Calculated properties

AlGaN2(000-1)–YAu interface by r2SCAN with HSE06 band edges (remark: this method failed its lab check) -> n-type barrier height 2.46 eV, p-type barrier height 1.73 eV
cubic SrTiO3(100)/trigonal La2O2S(01-11) junction by r2SCAN+rVV10 -> interfacial work of separation 1.54 J/m^2, shortest interatomic distance across the interface 1.96 Å, interfacial dipole 0.79 eV
crystalline Ti3AlN4 on amorphous Al2O3 with 7 O/nm² between them by r2SCAN (remark: a learned potential made the glass) -> metal work function after separation from the dielectric 5.990 eV
tetragonal BaHI(001)/cubic GeTe(100) junction by r2SCAN+rVV10 -> interfacial work of separation 0.23 J/m^2, shortest interatomic distance across the interface 3.52 Å, interfacial dipole -0.14 eV